{"compound": "Rh(CF3C(O)CC(CF3)O) adspecies on (100)-oriented Rh", "method": "rev-vdW-DF2", "remark": "a bond is so stretched that an adsorbate may be little more than its pieces; a ligand is bound by another atom than usual", "shortest bond from adsorbate Rh to surface Rh [Å]": 2.46, "shortest bond from adsorbate O to surface Rh [Å]": 2.07, "shortest bond from adsorbate C to surface Rh [Å]": 2.00, "O-C bond length within the adsorbate [Å]": 1.35, "longest C-C bond length within the adsorbate [Å]": 1.53, "longest C-F bond length within the adsorbate [Å]": 1.39}